r2SCAN gives a Zn atom (bonded to 4 O; 3.47 Å from the defect) at an O vacancy with one H 2.4 Å away (charge -1; as H on metal; the missing O was bonded to 2 In and 2 Zn; the metals nearest to the vacant site are In at 1.8 Å, Zn at 2.2 Å, In at 2.4 Å, Zn at 2.4 Å and Zn at 3.5 Å) in amorphous indium zinc oxide with an atomic In:Zn ratio of 1:2 (remark: not checked against measurements; a learned potential made the glass; it may ionize in a larger cell; metals trap two of the electrons, and in HSE06 such forms are almost never as stable as charge +1; without the cell's charged background, about 0.2 eV higher per unit of positive charge; with the core hole its sign may differ) a Zn 1s binding energy shift without final-state effects, relative to the Zn average in the defect-free film of 0.18 eV and an initial-state contribution to the Zn 1s binding energy shift, referenced to the same atom with no defect present of 0.10 eV.
r2SCAN predicts that an O atom (bonded to 3 Ga; 3.59 Å from the defect) at interstitial H (charge -1; as H on metal; nearest metals Zn at 1.6 Å, Zn at 1.8 Å, Ga at 3.1 Å, Ga at 3.1 Å and Zn at 3.3 Å) in amorphous Ga-Zn oxide (Ga:Zn = 1:1) (remark: not checked against measurements; a learned potential made the glass; usually not the lowest form at this charge; without the cell's charged background, about 0.2 eV higher per unit of positive charge; with the core hole its sign may differ) has an O 1s binding energy shift without final-state effects, relative to the O average in the defect-free film of 0.27 eV and an initial-state contribution to the O 1s binding energy shift, referenced to the same atom with no defect present of 0.12 eV.